* Eu2SeBr2 (space group P-3m1, No. 164): r2SCAN+rVV10 shifted to the HSE06 gap calculated blueshift of the absorption onset from the bandgap 0.18 eV, photon energy hν at the 10 per micron onset of direct absorption 2.11 eV, α_dir(589 nm) 9.5 per μm, η_max of an ideal 0.5 μm thick solar cell (direct transitions only) 18.9 %
* Mg3Ir3Ga2 (space group Immm, No. 71): r2SCAN volume-normalised absorption cross-section of a small spherical particle in water over 400–700 nm 19 μm²/μm³, volume-normalised absorption cross-section of a small spherical particle in water over 700–1350 nm 5.3 μm²/μm³
* Li4GaBr5 (space group P3m1): r2SCAN+rVV10 formation energy -1.44 eV per atom
* manganese(II) perrhenate (space group C2/m, No. 12): r2SCAN+U+rVV10 shifted to the HSE06 gap photon energy hν at the 1 per micron onset of direct absorption 3.86 eV, calculated blueshift of the absorption onset from the bandgap 0.15 eV, photon energy hν at the 10 per micron onset of direct absorption 4.07 eV, α_dir(589 nm) 0.00 per μm, η_max of an ideal 0.5 μm thick solar cell (direct transitions only) 0.2 %